First-principles data

bare amorphous InGaZnO4, band of the symmetric Zn-O stretch of O bonded to Al and two Zn (one mode per cell) at the reacting site after the step AlMe2* → AlMe* + Me* (earlier: AlMe3 monomer dissociates at its bond to Me), in-plane cell area of 1.2 nm²; r²SCAN+rVV10 (remark: one small patch, and a learned potential made the glass; the product may have lower forms); average length of the stretching bonds: 1.934 Å; interatomic force constant along the bond axis, from the Cartesian Hessian: 7.7 eV/Å²
(101)-oriented alpha-cristobalite SiO2 with 4.9 Q3 Si-OH surface sites per nm², band of the O-H stretch of weakly hydrogen-bonded OH bonded to Si (the lower in wavenumber of 2 such; 3 modes per cell) at the reacting site before the step O-H* + Hf(OiPr)4 → O-Hf(OiPr)3* + iPrOH, in-plane cell area of 1.6 nm²; r²SCAN+rVV10; average length of the stretching bonds: 0.968 Å; interatomic force constant along the bond axis, from the Cartesian Hessian: 47.1 eV/Å²; H···O hydrogen-bond length: 2.30 Å
β-Si3N4(10-10) with 4.5 NH2 and 4.5 NH per nm², band of the N-H stretch of hydrogen-bonded NH2 bonded to Hf and Si (one mode per cell) at the reacting site after the step N-H* + Hf(NMe2)4 → N-Hf(NMe2)3* + HNMe2, 1.3 nm² cell; rev-vdW-DF2 (remark: the product may have lower forms); average length of the stretching bonds: 1.045 Å
Si(100)-(2×1):H,OH (one of each per dimer, OH at the same end of every dimer in a row), band of the symmetric Si-O stretch of O bonded to two Si (mixed with the symmetric Si-C stretch of CH3 bonded to Si; one mode per cell) at the reacting site after the step O-H* + SiMe3(NMe2) → O-SiMe3* + HNMe2, in-plane cell area of 1.2 nm²; DFT-PBEsol (remark: the product may have lower forms); average length of the stretching bonds: 1.664 Å